## inverse spinel dizinc stannate in P4_122, point defect Ni_Sn
DFT-HSE06 results
distance from the Ni atom to its nearest neighbour, O (charge -2): 2.05 Å
displacement of the Ni atom from the lattice site (charge -2): 0.00 Å

## ferroelectric LiNbO3 in R3c, Ni on Nb's site
DFT-HSE06 results
distance from the Ni atom to its nearest neighbour, O (charge +2): 1.78 Å
displacement of the Ni atom from the lattice site (charge +2): 0.57 Å
distance from the Ni atom to its nearest neighbour, O (charge +1): 1.82 Å
displacement of the Ni atom from the lattice site (charge +1): 0.59 Å
distance from the Ni atom to its nearest neighbour, O (charge -3): 2.04 Å
displacement of the Ni atom from the lattice site (charge -3): 0.11 Å

## monoclinic tungstia in P2_1/c, point defect Ni_i
DFT-r2SCAN results
remark: this charge state isn't settled
distance from the Ni atom to its nearest neighbour, O (charge +4): 1.85 Å
distance from the Ni atom to its nearest neighbour, O (charge +3): 1.77 Å
distance from the Ni atom to its nearest neighbour, O (charge +2): 2.08 Å
distance from the Ni atom to its nearest neighbour, O (charge 0): 2.05 Å